Computed values

At the WC level, LaO in Fm-3m shows an average volume per atom of 16.6 Å^3/atom.
According to PBE, TeSe5 in C2 (P = 4.5 GPa) has an average volume per atom of 24.2 Å^3/atom.
At the PBE level, AlGaO3 in Cm (P = 5 GPa) shows an average volume per atom of 10.0 Å^3/atom.
At the revTPSS level, MgZn2O3 in R3 (at 5 GPa) shows an average volume per atom of 11.6 Å^3/atom.